formula; case; theory; remark; Et − Ev (+1/0), 4H-SiC [eV]
interstitial hydrogen close to the interface of SiO2 with the (11-20) face of 4H-SiC; 4.3 Å into the amorphous SiO2 from interface 1, bonded to 1 O at charge +1, bonded to 1 Si at charge -1; TASK; "one site in one model; a metastable level in HSE06; its rebonding leaves an atom further out short of a bond; the H stays a proton, with its electrons on the stack's own atoms; not converged with the cell's size; the same calculation in HSE06 missed its lab check"; 2.47